First-principles data

r²SCAN gives Ba2PdPtCu6 (R-3m) a volume-specific absorption cross-section σ_abs/V of a small sphere in H₂O (400–700 nm) of 20 μm²/μm³ and a volume-specific absorption cross-section σ_abs/V of a small sphere in H₂O (700–1350 nm) of 4.0 μm²/μm³.

r²SCAN predicts that Y2ScMg3 (P4/mmm, tetragonal) has a volume-specific absorption cross-section σ_abs/V of a small sphere in H₂O (400–700 nm) of 21 μm²/μm³ and a volume-specific absorption cross-section σ_abs/V of a small sphere in H₂O (700–1350 nm) of 7.0 μm²/μm³.

r2SCAN+rVV10 predicts that Ba3Ag2As4 (C2/m, monoclinic) has a volume-specific absorption cross-section σ_abs/V of a small sphere in H₂O (400–700 nm) of 14 μm²/μm³ and a volume-specific absorption cross-section σ_abs/V of a small sphere in H₂O (700–1350 nm) of 6.6 μm²/μm³.

r²SCAN predicts that SrLa2Ni (R3m, rhombohedral) has a volume-specific absorption cross-section σ_abs/V of a small sphere in H₂O (400–700 nm) of 26 μm²/μm³ and a volume-specific absorption cross-section σ_abs/V of a small sphere in H₂O (700–1350 nm) of 6.6 μm²/μm³.

r²SCAN gives Y3TaRu4 (P4/mmm, tetragonal) a volume-specific absorption cross-section σ_abs/V of a small sphere in H₂O (400–700 nm) of 14 μm²/μm³ and a volume-specific absorption cross-section σ_abs/V of a small sphere in H₂O (700–1350 nm) of 5.9 μm²/μm³.

r²SCAN gives CaRhGa (Pnma, orthorhombic) a volume-specific absorption cross-section σ_abs/V of a small sphere in H₂O (400–700 nm) of 21 μm²/μm³ and a volume-specific absorption cross-section σ_abs/V of a small sphere in H₂O (700–1350 nm) of 5.8 μm²/μm³.

r²SCAN predicts that Mo2CrGe (P42/mmc) has a volume-specific absorption cross-section σ_abs/V of a small sphere in H₂O (400–700 nm) of 10 μm²/μm³ and a volume-specific absorption cross-section σ_abs/V of a small sphere in H₂O (700–1350 nm) of 3.9 μm²/μm³.

r²SCAN gives MgZr6Zn5 (Immm) a volume-specific absorption cross-section σ_abs/V of a small sphere in H₂O (400–700 nm) of 13 μm²/μm³ and a volume-specific absorption cross-section σ_abs/V of a small sphere in H₂O (700–1350 nm) of 4.5 μm²/μm³.

r²SCAN predicts that NiCu4Zn4 (I4/mmm) has a volume-specific absorption cross-section σ_abs/V of a small sphere in H₂O (400–700 nm) of 19 μm²/μm³ and a volume-specific absorption cross-section σ_abs/V of a small sphere in H₂O (700–1350 nm) of 3.1 μm²/μm³.

r2SCAN+rVV10 predicts that Pt2AuBi4 (Fd-3m, cubic) has a volume-specific absorption cross-section σ_abs/V of a small sphere in H₂O (400–700 nm) of 12 μm²/μm³ and a volume-specific absorption cross-section σ_abs/V of a small sphere in H₂O (700–1350 nm) of 4.8 μm²/μm³.

r²SCAN predicts that Au2PtAl (P4mm, tetragonal) has a volume-specific absorption cross-section σ_abs/V of a small sphere in H₂O (400–700 nm) of 24 μm²/μm³ and a volume-specific absorption cross-section σ_abs/V of a small sphere in H₂O (700–1350 nm) of 2.9 μm²/μm³.

r²SCAN predicts that CaZn4Ga3 (P4/mmm, tetragonal) has a volume-specific absorption cross-section σ_abs/V of a small sphere in H₂O (400–700 nm) of 14 μm²/μm³ and a volume-specific absorption cross-section σ_abs/V of a small sphere in H₂O (700–1350 nm) of 5.5 μm²/μm³.

r²SCAN gives Sc3CBi (Cmcm, orthorhombic) a volume-specific absorption cross-section σ_abs/V of a small sphere in H₂O (400–700 nm) of 13 μm²/μm³ and a volume-specific absorption cross-section σ_abs/V of a small sphere in H₂O (700–1350 nm) of 7.2 μm²/μm³.

r²SCAN predicts that Sc4Bi2O (I4/mmm) has a volume-specific absorption cross-section σ_abs/V of a small sphere in H₂O (400–700 nm) of 13 μm²/μm³ and a volume-specific absorption cross-section σ_abs/V of a small sphere in H₂O (700–1350 nm) of 9.3 μm²/μm³.

r²SCAN gives Zr3Ge2 (P4/mbm, tetragonal) a volume-specific absorption cross-section σ_abs/V of a small sphere in H₂O (400–700 nm) of 14 μm²/μm³ and a volume-specific absorption cross-section σ_abs/V of a small sphere in H₂O (700–1350 nm) of 6.2 μm²/μm³.

r²SCAN gives Hf2AlSn (P21/m) a volume-specific absorption cross-section σ_abs/V of a small sphere in H₂O (400–700 nm) of 14 μm²/μm³ and a volume-specific absorption cross-section σ_abs/V of a small sphere in H₂O (700–1350 nm) of 5.7 μm²/μm³.

r²SCAN predicts that Sc4AsSe3 (I4/mmm) has a volume-specific absorption cross-section σ_abs/V of a small sphere in H₂O (400–700 nm) of 16 μm²/μm³ and a volume-specific absorption cross-section σ_abs/V of a small sphere in H₂O (700–1350 nm) of 23 μm²/μm³.

r²SCAN predicts that SmNi4Si (Cmmm, orthorhombic) has a volume-specific absorption cross-section σ_abs/V of a small sphere in H₂O (400–700 nm) of 21 μm²/μm³ and a volume-specific absorption cross-section σ_abs/V of a small sphere in H₂O (700–1350 nm) of 4.2 μm²/μm³.

r²SCAN predicts that BaAu2Sn2 (I4/mmm, tetragonal) has a volume-specific absorption cross-section σ_abs/V of a small sphere in H₂O (400–700 nm) of 16 μm²/μm³ and a volume-specific absorption cross-section σ_abs/V of a small sphere in H₂O (700–1350 nm) of 8.4 μm²/μm³.

r²SCAN gives Ce2CoRu (Pmmn, orthorhombic) a volume-specific absorption cross-section σ_abs/V of a small sphere in H₂O (400–700 nm) of 14 μm²/μm³ and a volume-specific absorption cross-section σ_abs/V of a small sphere in H₂O (700–1350 nm) of 3.9 μm²/μm³.

r²SCAN gives Ca3AgIn12 (P4/mmm, tetragonal) a volume-specific absorption cross-section σ_abs/V of a small sphere in H₂O (400–700 nm) of 9.3 μm²/μm³ and a volume-specific absorption cross-section σ_abs/V of a small sphere in H₂O (700–1350 nm) of 1.8 μm²/μm³.

r²SCAN predicts that Ni3Pb2S2 (R-3m) has a volume-specific absorption cross-section σ_abs/V of a small sphere in H₂O (400–700 nm) of 15 μm²/μm³ and a volume-specific absorption cross-section σ_abs/V of a small sphere in H₂O (700–1350 nm) of 5.9 μm²/μm³.

r²SCAN gives La2Ru2In (Immm) a volume-specific absorption cross-section σ_abs/V of a small sphere in H₂O (400–700 nm) of 13 μm²/μm³ and a volume-specific absorption cross-section σ_abs/V of a small sphere in H₂O (700–1350 nm) of 4.8 μm²/μm³.

r²SCAN predicts that NbNi6Ga (P4/mmm, tetragonal) has a volume-specific absorption cross-section σ_abs/V of a small sphere in H₂O (400–700 nm) of 11 μm²/μm³ and a volume-specific absorption cross-section σ_abs/V of a small sphere in H₂O (700–1350 nm) of 2.3 μm²/μm³.